Simulation summary

Fe1 O6 Rb1 Se2 (space group P6₃mc) was studied in r2SCAN+U, where its mean atomic volume equals 17 Å3/atom.
Within r2SCAN, As3 Ba1 Ni3 (space group Pm3̄n) is found to have a mass per unit volume of 6.51 g/cm3, a cohesion energy of 4.08 eV/atom and a DOS at the Fermi level of 0.71 per eV per atom.